Ir(hfac)(CO) adsorbed on Ir(211), hfac: hexafluoroacetylacetonate / rev-vdW-DF2 / Ir–O bond length in the adsorbate: 2.00 Å / largest C-F bond length inside the adsorbate: 1.36 Å